Simulation summary

| crystal | space group | case | functional | remark | ¹⁷⁷Hf principal hyperfine coupling constant (smallest in magnitude) [MHz] | intermediate-magnitude principal value of the ¹⁷⁷Hf hyperfine tensor [MHz] | hafnium-177 hyperfine interaction tensor eigenvalue farthest from zero [MHz] |
|---|---|---|---|---|---|---|---|
| HfSiO4 | I41/amd | Bi on Hf's site, charge 0, spin 1/2, about D2d symmetry, nucleus: Hf with 8 O at 2.10 to 2.29 Å, 3.65 Å from the atom with the most spin, mean of 4 alike | DFT-HSE06 | the isotropic part lacks core polarization | -4.20 | -4.21 | -4.68 |
| HfZrO4 | Pc | Al on Zr's site next to a vacancy of O, polar orthorhombic phase, Hf and Zr in alternate (001) planes, charge 0, spin 1/2, on the O site with 2 Hf and 2 Zr at a mean 2.19 Å, about C1 symmetry, nucleus: Hf with 6 O at 2.03 to 2.23 Å, 3.52 Å from the atom with the most spin | DFT-HSE06 | hardly checked against measurements for such a metal; the isotropic part lacks core polarization | 70.4 | 75.6 | 104 |
| HfO2 | No. 29 | complex formed by substitutional fluorine on the oxygen site and substitutional scandium on the hafnium site, charge -1, spin 1/2, on the O site with 3 Hf at a mean 2.10 Å, about C1 symmetry, nucleus: Hf with 7 O at 2.05 to 2.23 Å, 3.41 Å from the atom with the most spin | DFT-HSE06 | hardly checked against measurements for such a metal; this charge is never the stable one; the electron may be partly the host's own; the orbital term is left out, and may be large; the isotropic part lacks core polarization | 30.8 | 33.1 | 33.9 |